{"compound": "CCHCHCC(ads) on Ru(0001)", "method": "RPBE//rev-vdW-DF2", "remark": "the same calculation in rev-vdW-DF2 missed its lab check", "E_f (vs. CH4(g), H2(g)) [eV]": 6.82}
{"compound": "the reaction C2* → 2 C* on Si-terminated hexagonal MoSi2(10-11)", "method": "optB88-vdW//rev-vdW-DF2", "remark": "not checked against measurements", "ΔE_rxn (species adsorbed separately) [eV]": -0.54}
{"compound": "amorphous Si3N4 with 4.3 NH2 and 4.3 NH per nm²", "system": "reaction N-H* + MoO2(acac)2 → N-MoO2(acac)* + Hacac (MoO2(acac)2 = bis(acetylacetonato)dioxomolybdenum), 2.33 nm² cell", "method": "optB88-vdW//r2SCAN+rVV10", "remark": "r2SCAN+rVV10 missed its lab check on barriers; a lower path may exist; its edge-sharing tetrahedra may be unusually reactive; one patch of a glass that a learned potential made; the slab has a lower form", "Ea from the adsorbed state [eV]": 0.71, "ETS − E(separated reactants) [eV]": -0.65}
{"compound": "NiSi(010) (clean surface, Pnma indexing, b = shortest axis)", "system": "F atom (in C2F3O; bonded to C; one of 3 alike) of reacted CF3COOH (split into OH (on Si) and C2F3O (on Ni and Si)), surface concentration Γ = 0.89 nm⁻²", "method": "PBEsol ΔSCF on r2SCAN+rVV10 geometries", "remark": "its lab check passed, but had no case like this; the thin slab distorts; the surface is metastable, as it has a lower form; other products may be lower", "Fermi-referenced F 1s XPS binding energy calibrated to a single measured peak [eV]": 686.76}
{"compound": "process e⁻ + BCl(NH3) → B(NH3)⁻ + Cl (DEA, gas phase, product anion as loosely associated fragments)", "method": "r2SCAN-D4//ωB97X-D3(BJ)", "remark": "not checked against measurements", "reaction threshold energy from thermochemistry at 0 K [eV]": 1.30}
{"compound": "amorphous InGaZnO4 cooled from the melt at 3 K/ps", "system": "O atom (bonded to 1 In, 1 Ga and 1 Zn; 2.65 Å from the defect) at an O vacancy holding two H (charge +2; as one H on metal and a hydroxyl; the missing O was bonded to 1 In, 1 Ga and 2 Zn; nearest metals Ga at 1.9 Å, Zn at 2.1 Å, Zn at 2.5 Å, In at 2.6 Å and Ga at 3.5 Å)", "method": "HSE06 on r2SCAN geometries", "remark": "such values missed their lab check; a learned potential made the glass; includes a lasting rearrangement of the glass", "¹⁷O quadrupolar coupling constant C_Q [MHz]": 6.38}
{"compound": "O dangling bond (backed by one Si) with Cl in place of the O near the interface of SiO2 on the polar faces of 4H-SiC", "system": "3.3 Å from interface 1 on the amorphous SiO2 side, Si-face (0001) 4H-SiC/SiO2 interface", "method": "DFT (r2SCAN)", "remark": "one site in one model; shallow levels aren't counted", "q (stable for all EF in the 4H-SiC gap) [e]": 0.00}
{"compound": "SnBr4/hydroxylated α-Al2O3(0001), bridging OH density 15.3 nm⁻²", "system": "undissociated, 0.73 molecules/nm²", "method": "r2SCAN+rVV10", "remark": "not checked against measurements; a bond of the surface opens", "Ead (negative values indicate attraction to the surface) [eV]": -0.88}
{"compound": "dissociative (e,2e) reaction of gas-phase HfH2Cl leading to neutral HfH2 and the Cl⁺ ion", "method": "CCSD(T)//ωB97X-D3(BJ)", "remark": "not checked against measurements", "reaction threshold energy from thermochemistry at 0 K [eV]": 18.28}
{"compound": "the gas-phase protolysis MoCl5 + HI → MoCl4I + HCl", "method": "ωB97X-D3(BJ)", "change in entropy from reactants to products at 298 K and 1 bar [J/(mol K)]": -1.6, "zero-point energy correction to the reaction enthalpy [kJ mol⁻¹]": 1.6}
{"compound": "the gas-phase dissociative ionization e⁻ + Si2H6 → Si2H5 + H⁺ + 2 e⁻", "method": "B2GP-PLYP-D3(BJ)//ωB97X-D3(BJ)", "remark": "not checked against measurements", "reaction threshold energy from thermochemistry at 0 K [eV]": 17.27}
{"compound": "o-HfO2 (Pca2₁, polar)", "system": "(011) film, εxx = εyy = +3%", "method": "r2SCAN+rVV10", "mass density ρ [g cm⁻³]": 10.171, "effective IR-active phonon frequency [cm^-1]": 274}